Computed values

BrCl$_2$OSb (C2/m, No. 12) was studied in r2SCAN+D3(BJ), where its avg. NN distance at the Sb site (2 neighbors) equals 1.927 Å.